r2SCAN run on CoCuNi2 (space group P-6m2), fixed RuNi2Cu cell finished: magnetization M = 0.85 μB per atom
LDA run on NiPV (space group F-43m), under +2.4% shear between [001] and [110] finished: magnetization M = 0.58 μB per atom
r2SCAN run on Li2MnTi3O8 (space group R-3m) finished: magnetization M = 0.00 μB per atom
r2SCAN run on Pd2AgRu (space group Fm-3m) finished: magnetization M = 0.79 μB per atom
PBEsol run on ordered Zr0.5Ti0.5N (space group P-6m2) finished: magnetization M = 0.11 μB per atom
PBEsol run on B2 MnNi (space group Pm-3m) finished: magnetization M = 2.15 μB per atom
PBEsol run on Mn2OS (space group P21/m), -0.8% (100) biaxial strain finished: magnetization M = 0.00 μB per atom
PBEsol run on Mn2O3S3Y2 (space group P-4m2) finished: magnetization M = 0.71 μB per atom
WC run on Fe6LiP4 (space group P-6m2) finished: magnetization M = 0.50 μB per atom
PBEsol+U run on cubic perovskite potassium trifluoronickelate, -0.75% (001) biaxial strain (remark: not the ground state) finished: magnetization M = 0.40 μB per atom
r2SCAN run on rock-salt chromium mononitride (space group Fm-3m), uniaxial strain ε = -3% along [111] (remark: not the ground state) finished: magnetization M = 1.45 μB per atom
LDA run on Al3Co4Fe (space group P4/mmm), +3% (100) biaxial strain, out-of-plane dimension fixed finished: magnetization M = 0.66 μB per atom